{"formula": "F-terminated amorphous Al2O3 (7.2 F nm⁻²)", "case": "surface Al atom (bonded to 3 O and F, and to F of the adsorbate; 3.0 Å below the adsorbate-free surface's top heavy atom) beside reacted HF (split into F (on Al) and H (on O)), adsorbate coverage of 0.90 per nm²", "xc": "r2SCAN ΔSCF on r2SCAN+rVV10 geometries", "remark": "its lab check passed, but had no case like this; one small patch, and a learned potential made the glass; the surface is metastable, as it has a lower form; its calibration, in a metal, may not carry over; other products may be lower", "Al 2p3/2 binding energy (referenced to the vacuum level of the adsorbate-free surface, calibrated to one measured line) [eV]": 81.57}